{"compound": "hydrogenated amorphous silicon carbonitride (SiCN:H) with 21% H (modelled as Si46N32C26H28)", "system": "one NH3 molecule, at one cell's bottleneck, in a ring of 10 Si, 6 C and 4 N atoms, centred 1.79 Å from the nearest atom of the undisturbed glass, closest contact H to N 1.85 Å, at the transition state", "method": "r2SCAN+rVV10", "remark": "the glass is a bond-switching model; for the intact gas, which may also react with the glass", "highest harmonic frequency from the guest-only partial Hessian [cm-1]": 3500, "2nd highest harmonic frequency of the guest (host atoms fixed) [cm-1]": 3470, "3rd highest harmonic vibrational wavenumber of the guest in the rigid glass [cm-1]": 3380, "guest harm. vib. freq. (4th highest, glass fixed) [cm-1]": 1680, "guest harm. vib. freq. (5th highest, glass fixed) [cm-1]": 1640, "guest harm. vib. freq. (6th highest, glass fixed) [cm-1]": 1140}